compound & symmetry & case & functional & remark & formation energy relative to the most stable Ar site in the extreme Al-rich limit, where a native defect has zero formation energy [eV] & formation energy relative to the most stable Ar site in the extreme Sc-rich limit, where a native defect has zero formation energy [eV] & E_f − E_f,min for Ar sites at mid-range chemical potentials [eV] \\
\hline
Al3Sc & Pm-3m & Ar on Al's site & r2SCAN meta-GGA & not checked against measurements & 1.88 & 0.00 & 0.15 \\